With ωB97M-V//r2SCAN+rVV10, we obtain for the etch step (*O)3Si(OH) + SF4(g) → (*O)3SiF + SF3(OH)(g) (SF4 replacing OH) on amorphous SiO2 surface bearing 4.1 OH per square nanometre (starting geometry around one Si atom: Si-O bonds of 1.59, 1.61, 1.64 and 1.65 Å, in a cell of 1.45 nm²) (remark: not checked against measurements; a better way to the gas may need less; one patch of a glass that a learned potential made; one site of one small amorphous model; the surface is metastable, as it has a lower form) a desorption energy of the gaseous reaction product of 0.22 eV.
Calculations on OH on Mo(110) with 8.9 preadsorbed Cl atoms per nm² (A = 1.12 nm²) with RPBE//rev-vdW-DF2 (remark: the same calculation in rev-vdW-DF2 missed its lab check on clean surfaces; the layer rearranges into a higher form than its reference, and a lower one may exist) yield a formation energy referenced to gas-phase H2O and H2 of 0.04 eV and a ΔΔE_ads vs. clean surface (positive = weaker binding) of 0.92 eV.
With harmonic transition-state theory on r2SCAN+rVV10//rev-vdW-DF2, we obtain for the reaction Ru(acac)* + O* → Ru* + CH3C(O)2CHC(CH3)O* on Ru(0001) (acac: acetylacetonate) (remark: the same calculation in rev-vdW-DF2 missed its lab check on barriers; the saddle is only one stage's, and another may be higher; DFT didn't follow the whole path) a lg(kf/s⁻¹) at 200 °C, site-normalised, unit coverages of -7.0, a lg(kf/s⁻¹) at 300 °C, site-normalised, unit coverages of -3.8, a lg(kf/s⁻¹) at 400 °C, site-normalised, unit coverages of -1.6 and a lg(k_rev/s⁻¹) at 300 °C, site-normalised, unit coverages of 6.2.
With RPBE//rev-vdW-DF2, we obtain for Al(N(CH3)2)2Cp adsorbed on Al-terminated γ-TiAl(110) (remark: the same calculation in rev-vdW-DF2 missed its lab check) a ΔEf (reference: Al(N(CH3)2)2Cp gas) of -0.76 eV and a reaction energy to form it from solid aluminum and gaseous CH4, NH3 and H2 of 10.20 eV.
Calculations on 2H-MoSe2 (P63/mmc) with V on 2% of the Mo sites (3.2×10²⁰ cm⁻³) (bulk layered crystal, periodic array of neutral dopants, at the undoped r2SCAN+rVV10 lattice, no spin-orbit coupling) with r2SCAN on r2SCAN+rVV10 geometries (remark: not checked against measurements) yield a band velocity at the Fermi surface normalized to the undoped band's (corrected for the dopant array's band folding) of 0.95, an unfolded-band spectral weight at kF of 78 %, a relative V weight in the band's Fermi-surface states of 8.4 % and a Fermi-surface band character from the original atom on the dopant site, before substitution of 1.4 %.
With ωB97M-V with measured sublimation enthalpies and rev-vdW-DF2's formation energy of the solid, we obtain for the reaction 5 Ni(CH2CHCH2)2(g) + 3/2 [AlCl3]2(g) → Ni5Al3(s) + 11/2 C2H4(g) + 19/2 C2H2(g) + 9 HCl(g) (remark: this method missed its lab check) a ΔH_rxn(298 K) of 20.17 eV.
With ωB97M-V//ωB97X-D3(BJ), we obtain for gaseous ZnMeEt (name: ethyl(methyl)zinc) (remark: not checked against measurements) an IP_ad of 8.47 eV.
Calculations on a surface O atom (bonded to H and 2 Al, and to Ti of the adsorbate; donating 2 H bonds to O; 0.1 Å above the adsorbate-free surface's top heavy atom) beside intact adsorbed Ti(OiPr)4 on hydroxyl-covered (0001) face of alpha-Al2O3 bearing 15.3 bridged OH groups per square nanometre (adsorbed at an areal density of 0.73/nm²) with r2SCAN on r2SCAN+rVV10 geometries yield a Bader atomic charge q(O) in the electronic ground state of -1.49 e and a net Bader charge of the core-ionized oxygen atom, core-hole charge included of -0.94 e.
Calculations on HfCl4 adsorbed on a full inhibitor layer of aniline (bound by aniline + OH* → C6H6N* + H2O; 4.3 per nm²), less one molecule per cell, on a-InGaZnO4 slab with 6.9 surface OH per nm² (supercell area of 1.16 nm²) with HSE06-D3(BJ)//r2SCAN+rVV10 (remark: not checked against measurements; includes a rearrangement of the surface; one patch of a glass that a learned potential made; the slab has a lower form) yield a molecular ΔE_ads (negative for binding) of -1.38 eV.
Calculations on Si3Ge (space group P-4m2) with 12.5% of the Ge atoms replaced by In (1.5×10²¹ cm⁻³) (neutral dopants arranged periodically in an ordered alloy, fixed undoped r2SCAN cell, without spin-orbit interaction) with LAK on r2SCAN geometries (remark: not checked against measurements) yield a Fermi energy below the valence band edge for jellium doping of the pure host to the same hole density of 0.420 eV.
With r2SCAN+rVV10, we obtain for the reaction O-H* + SiMe2(NMe2)2 → O-SiMe2(NMe2)* + HNMe2 (SiMe2(NMe2)2 = bis(dimethylamino)dimethylsilane) on a-MoO3 with 4.1 OH/nm² (Mo native oxide model) (supercell area of 1.46 nm²) (remark: one patch of a glass that a learned potential made) a bond distance of the new Si-O bond in the final state of 1.73 angstrom.
Calculations on vacancy-compensated Ba-doped Pca2₁ ZrO2, Ba on 6.25% of cation sites and vacancies on 3.12% of O sites ((001) film, equibiaxial strain +2%, one SQS realization, cell contents Zr30Ba2O62) with DFT-LDA (remark: not checked against measurements) yield an a lattice parameter of 5.359 angstrom, a cell parameter b of 5.112 angstrom and a c lattice parameter of 5.022 angstrom.
With PBEsol + Boltzmann transport with a constant mean free path, we obtain for cubic Sn7Os3 (Im-3m, cubic) (r2SCAN-optimized geometry) (remark: not checked against measurements) a transverse ordinary magnetoresistance Δρ/ρ0 (three-axis mean, B × mean free path = 100 T·nm) of 6.0 %, a transverse ordinary magnetoresistance Δρ/ρ0 (three-axis mean, B × mean free path = 1000 T·nm) of 130 %, a longitudinal orbital MR ratio [ρ(B) − ρ(0)]/ρ(0) at Bℓ = 100 T nm, three-axis mean of 4.0 % and a longitudinal orbital MR ratio [ρ(B) − ρ(0)]/ρ(0) at Bℓ = 1000 T nm, three-axis mean of 50 %.
Calculations on an N vacancy near the interface of Si3N4 on the polar faces of Al0.25Ga0.75N (2.3 Å deep in a-Si3N4 on N-face Al0.25Ga0.75N (000-1), interface 2, 3 Si neighbours, Fermi level at the Al0.25Ga0.75N valence-band maximum, chemical potential from the N2 molecule) with r2SCAN meta-GGA (remark: one site in one model; a nearby site is lower; a lower state of another sort isn't counted; the defect moves or rebonds away from this site; not checked against measurements) yield a formation energy (q = +1) of 0.72 eV and a formation energy (q = 0) of 3.16 eV.
Calculations on the B_{Si}–P_{Si} pair in beta-silicon nitride (P6_3/m, hexagonal) (charge -1, spin 1/2, about C1 symmetry, nucleus: N with 1 B at 1.60 Å, 1 P at 1.67 Å and 1 Si at 1.76 Å, 1.67 Å from the atom with the most spin) with HSE06 hybrid DFT (remark: this charge is never the stable one) yield an atomic p spin population ρp (PAW sphere) of 0.048 electrons.
Calculations on the reaction HF(g) → HF(surface, split or whole) on rearranged hydroxyl-terminated (OH) hexagonal La2O3(0001) slab after HF adsorption at 6.7 molecules nm⁻² (cell area 1.20 nm²) with RPBE//r2SCAN+rVV10 (remark: not checked against measurements; a rebuilt layer, which a real surface needn't reach) yield a mean energy change of the reaction on going from zero to this coverage of -1.44 eV and an average reaction energy from 5.0 per nm² to this coverage of -1.32 eV.
Calculations on the reaction Ti(N(CH3)2)(NH3)(Cp)* → Ti(N(CH3)2)(NH2)(Cp)* + H* on N/Ti-terminated TiN(100) with RPBE//rev-vdW-DF2 yield a barrier height from the adsorbed reactant to the transition state of 0.40 eV.
With r2SCAN + T-matrix and Boltzmann transport, we obtain for Na_{Sn} in rutile tin dioxide (P4_2/mnm, tetragonal) (1E20 defects/cc, defect charge -3, free-carrier scattering off) (remark: this method missed its lab check on dopants that give free carriers; the defect's scattering is probably a little low; the change in the bonds probably reaches beyond the atoms calculated) an in-plane (⊥ c) lattice thermal conductivity at 300 K of 29.7 W/m·K and a c-axis lattice thermal conductivity κL at 300 K of 39.5 W/m·K.
With transition-state theory on optB88-vdW//r2SCAN+rVV10, we obtain for bis(cyclopentadienyl)cobalt adsorbed on a full inhibitor layer of acetic acid (bound by AcOH → C2H3O2* + ½ H2; 6.7 per nm²) on bare (111) face of copper (1.48 nm² surface unit cell, gas-phase pressure of 10 Pa) (remark: not checked against measurements; with estimated vibrations) a log10 of the equilibrium fractional coverage of the molecular (non-dissociated) precursor state at 250 °C, ignoring its reactions of -7.3.
With ωB97X-D3(BJ), we obtain for the gas-phase ligand exchange Ir(MeCp)(chd) + Al(CH3)3 → Ir(CH3)(chd) + Al(MeCp)(CH3)2 (chd: 1,3-cyclohexadiene) an Ir-C bond length in the first product (bond formed by the reaction) of 2.05 angstrom, a Mayer bond order between the newly bonded Ir and C atoms in the first product of 0.97, a Hirshfeld charge of Ir in the first product of 0.17 e, an interatomic distance R(Al-C) of the newly created bond in the second product of 2.25 angstrom, an Al-C Mayer BO (bond formed, product 2) of 1.84 and a Hirshfeld charge on Al in the second product of 0.49 e.
Calculations on fcc Ir symmetric tilt Σ5 (310)/[001] GB with Cl solute (A = 0.94 nm² per solute) with r2SCAN meta-GGA (remark: this method missed its lab check) yield an E_seg,min (from a bulk Ir substitutional site, negative if bound) of -2.32 eV.
With ωB97M-V/SMD//B3LYP-D4, we obtain for Sn–O bond cleavage in Sn(OH)3-OSn(OH)2CH3 (tin-oxo photoresist cluster model) by H3PO4 in aqueous solution (1 M etchant, 3 more waters treated explicitly, bond from the metal to the incoming group forms first) (remark: this method missed its lab check; rough, as its top isn't a saddle; the metal has fewer neighbors than in many solids, so may react far more easily than its film; the metal may hold too few waters; ωB97M-V's barriers on metals are below measured ones; forms with a further bridge, which can be much lower, were left out) an in vacuo electronic energy contribution to the free energy of activation at 25 °C of 8.3 kJ/mol, a continuum solvation contribution to ΔG‡ at 25 °C of 40.2 kJ/mol, a zero-point energy contribution to the Gibbs free energy of activation at 25 °C of 3.1 kJ/mol, a thermal enthalpy contribution to the Gibbs free energy of activation at 25 °C of -1.2 kJ/mol and an entropic contribution (−TΔS‡) to the Gibbs free energy of activation at 25 °C of 1.7 kJ/mol.
With HSE06 ΔSCF on r2SCAN+rVV10 geometries, we obtain for an O atom (bonded to 2 Si of the surface) of reacted N2O (split into N2 (with no bond to the surface) and O (on Si)) on Cl/Si(100)-(2×1) (1 ML, one Cl per dimer atom) (adsorbed at an areal density of 0.85/nm²) (remark: other products may be lower) an O 1s binding energy (referenced to the vacuum level of the adsorbate-free surface, calibrated to one measured line) of 537.03 eV.
With RPBE ΔSCF on r2SCAN+rVV10 geometries, we obtain for a C atom (in C2H5S; bonded to 3 H and C) of reacted EtSH (split into C2H5S (on Ta) and H (on Ta)) on adsorbate-free Ta (110) facet (adsorbed at an areal density of 0.81/nm²) (remark: not checked against measurements; other products may be lower) a core-level C 1s binding-energy shift (relative to C bonded to 3 H and C in gaseous EtSH, after adding the adsorbate-free surface's work function) of -1.01 eV.
Calculations on an H on metal at an O vacancy holding two H (charge 0) in amorphous In-Ga oxide (In:Ga = 1:5) with r2SCAN meta-GGA (remark: such values missed their lab check, which had only other elements; a learned potential made the glass) yield an absolute ²H quadrupole coupling constant C_Q, averaged over 4 sites of 0.081 MHz, a lowest absolute value of C_Q(²H) across 4 sites of 0.064 MHz, a maximum magnitude of the ²H quadrupolar coupling constant C_Q over 4 sites of 0.092 MHz and a 1σ spread in the magnitude of C_Q(²H) across 4 sites of 0.013 MHz.
Calculations on a Si dangling bond (three O back bonds) near the SiO2/Si(001) interface (model 2) (2.6 Å into the amorphous SiO2 from interface 1, total charge 0, reaction: Si-H → bare Si + H on a nearby anion) with HSE06 + transition-state theory with a kT/h prefactor (remark: one path at one site in one model; this method missed its lab check) yield a log10(kf/s⁻¹) with zero-point energy correction at 125 °C of -31.7 and a log10(kf/s⁻¹) with zero-point energy correction at 400 °C of -13.3.
With B2GP-PLYP-D3(BJ)//ωB97X-D3(BJ), we obtain for the gas-phase dissociative ionization e⁻ + MoOFCl → MoOCl⁺ + F + 2 e⁻ (remark: not checked against measurements) a thermodynamic threshold (T = 0 K) of 13.84 eV.
With ωB97M-V/SMD//B3LYP-D4 with 12 explicit outer waters, we obtain for the aqueous equilibrium [ZnCl(H2O)5]⁺ + Cl⁻ ⇌ [ZnCl2(H2O)2] + 3 H2O (remark: this method missed its lab check; the method's mean absolute error on like measurements is 1.8 log units) a log₁₀ K_bind (25 °C) of 1.0 and a ΔrG⦵(25 °C) of -6.0 kJ/mol.
Calculations on the reaction Cl* + SiMe3(NMe2) → NMe2* + SiMe3Cl (SiMe3(NMe2) = (dimethylamino)trimethylsilane) on chlorinated monoclinic HfO2(-111), with 2.3 terminal Cl and 6.9 bridging Cl per nm² (1.31 nm² cell) with r2SCAN+rVV10 (remark: this method missed its lab check on barriers; includes the strain of a crowded layer) yield a reaction barrier from the adsorbed state of 3.00 eV and an ETS relative to the separated reactants of 2.49 eV.
With r2SCAN + spin-orbit coupling + Boltzmann transport with a constant mean free path, we obtain for tetragonal Cu2SrGe2 (I4/mmm, tetragonal) (r2SCAN-optimized geometry) (remark: not checked against measurements) a transverse ordinary magnetoresistance Δρ/ρ0 (three-axis mean, B × mean free path = 100 T·nm) of 0.66 %, a transverse ordinary magnetoresistance Δρ/ρ0 (three-axis mean, B × mean free path = 1000 T·nm) of 21 %, a longitudinal orbital MR ratio [ρ(B) − ρ(0)]/ρ(0) at Bℓ = 100 T nm, three-axis mean of 0.18 % and a longitudinal orbital MR ratio [ρ(B) − ρ(0)]/ρ(0) at Bℓ = 1000 T nm, three-axis mean of 7.1 %.
With ωB97M-V/SMD//B3LYP-D4 with 12 explicit outer waters plus a DLPNO-CCSD(T) correction found without them, we obtain for the protolytic equilibrium [SbCl2(OH)(H2O)] ⇌ [SbCl2(OH)2]⁻ + H⁺ in aqueous medium (remark: the same calculation in ωB97M-V/SMD missed its lab check; the method's mean absolute error on like measurements is 1.9 log units) a negative base-10 logarithm of the acid dissociation constant at 25 °C of 1.4.
Calculations on Sc_{Si} in orthorhombic disilicon dinitride oxide (Cmc2_1, orthorhombic) with DD-RSH-CAM (remark: a lower state may be missing; this method missed its lab check on levels) yield a ZPL (e⁻ capture at q = 0) of 6.19 eV, an E_rel (e⁻ capture at q = 0) of 1.31 eV, an avg. phonon energy (e⁻ capture at q = 0) of 89 meV, a Huang–Rhys factor S (lower bound, electron capture, q = 0) of 14.8, a classical electron capture barrier ΔEb (initial charge 0) of 4.53 eV and an emission peak energy for radiative electron capture in charge state 0 of 4.87 eV.